{"compound": "hexagonal Ru-Rh compound Ru₃Rh", "space_group": "P6̄m2", "system": "(0001) biaxial strain, ε = -1%", "method": "PBE", "DOS within ~0.2 eV of EF [states/eV per atom]": 0.890, "Fermi velocity averaged over the Fermi surface [10⁵ m/s]": 5.270, "strain energy [meV/atom]": 5.043, "avg. in-plane stress (+ = tension) [GPa]": -6.350}
{"compound": "MgZn2O3", "space_group": "Imm2", "system": "-1.6% biaxial strain in the (001) plane", "method": "PBEsol", "volume [Å^3/atom]": 11.7}
{"compound": "hexagonal MoWSe₂Te₂", "space_group": "P6̄m2", "system": "(0001) biaxial strain, ε = -1.2%", "method": "PBE", "remark": "doubtful: it includes the strain energy of another functional's geometry", "strain energy [meV/atom]": 21.37}
{"compound": "monoclinic NaSbSe₂", "space_group": "P2/c", "method": "PBE", "average of the 6 shortest interatomic distances from the Na site [angstrom]": 3.085}
{"compound": "trigonal Sn₂GePb", "space_group": "P3m1", "system": "[0001] axis strained by -3%, remaining dimensions unchanged", "method": "PBEsol", "DOS within ~0.2 eV of EF [states/eV per atom]": 0.180, "Fermi velocity averaged over the Fermi surface [10⁵ m/s]": 3.879, "axial stress under uniaxial loading (tensile positive) [GPa]": -2.635}
{"compound": "HfSi2C3", "space_group": "P63mc", "method": "PBE", "remark": "without LO-TO splitting", "highest phonon wavenumber at q = 0 (without LO–TO splitting) [cm^-1]": 854}
{"compound": "monoclinic tantalum tungsten titanium nitride TaWTiN₃", "space_group": "Cm", "system": "ε_[010] = -0.5%, uniaxial", "method": "PBE", "remark": "doubtful", "DOS within ~0.2 eV of EF [states/eV per atom]": 0.090}
{"compound": "tetragonal W-Rh-Pt compound W₆RhPt", "space_group": "P4/mmm", "method": "r²SCAN", "DOS within ~0.2 eV of EF [states/eV per atom]": 0.830}